Computed values

compound	symmetry	case	lab value	theory	remark	result
MgZrGa6	P4/mmm	-	-	PBEsol	-	N(E) within ~0.2 eV of E_F 0.357 states/eV per atom; G_Hill 37.49 GPa; isotropic Young's modulus in the Voigt–Reuss–Hill (VRH) scheme 97.48 GPa; elastic stiffness constant C11 135.5 GPa; elastic stiffness constant C12 52.93 GPa; elastic stiffness constant C13 54.01 GPa
TiZr2Ru	I4/mmm	-	-	WC	-	N(E) within ~0.2 eV of E_F 1.054 states/eV per atom
CdZn2S3	I-4m2	-1.5% biaxial strain in the (001) plane	-	PBEsol	-	computed bandgap energy 1.55 eV
Au2In2BiSb	R3m	-	-	r2SCAN-L	-	N(E) within ~0.2 eV of E_F 0.382 states/eV per atom
Sr2Au2ZnSi5	Amm2	+0.5% uniaxial strain along [100]	-	MACE-MPA-0 (machine-learned potential)	without LO-TO splitting	highest-frequency Γ mode without LO–TO splitting 324 cm^-1
YNbO4	P2/c	at 5 GPa	YNbO4 (C2/c) at ambient pressure: optical gap 4.4 eV (luminescence excitation spectrum)	TASK	-	computed lowest direct band-gap energy E_dir 4.664 eV
Y2ZnIn	P4/mmm	+2.4% uniaxial strain along [001], other dimensions held	-	r2SCAN	-	lowest q = 0 optical phonon frequency ν_opt (minus sign if imaginary) 97.63 cm^-1
BeCd3S4	I-42m	-	-	r2SCAN	-	average volume per atom 22.1 Å^3/atom
RaBe2As2	I4/mmm	-	-	DD-r2SCANH	-	computed bandgap energy 1.04 eV
TiMnRhGe	F-43m	+0.8% biaxial strain in the (001) plane	-	PBEsol	doubtful: the gap is so narrow that the bands may be crossed or inverted	computed bandgap energy 0.09 eV
Cs2SCl4Br2	I4/mmm	-	-	r2SCAN	-	formation energy -1.18 eV per atom
MgPb2S2Se	Immm	-	-	PBEsol	-	lowest q = 0 optical phonon frequency ν_opt (minus sign if imaginary) 55.31 cm^-1
InBiSe	P21/m	-	-	r2SCAN+D3(BJ)	-	mass density 6.725 g/cc; average nearest-neighbor distance 2.735 angstrom; a 6.447 angstrom; cell length b 4.152 angstrom; lattice constant c 7.910 angstrom; angle β between the conventional lattice vectors a and c 110.0 °
AgAu	Pmma	-	-	PET-OMAD-S (machine-learned potential)	-	maximum phonon frequency at Γ (simulation cell) 164.4 cm^-1; ΔE_mix vs. P63/mmc Au and P63/mmc Ag -53.23 meV per atom
BaNb2F6	P-31m	-	-	r2SCAN	-	formation energy -3.06 eV per atom
ordered In0.5Ga0.25Al0.25P0.75Sb0.25	Cm	-	-	PBEsol	-	lowest q = 0 optical phonon frequency ν_opt (minus sign if imaginary) 55.09 cm^-1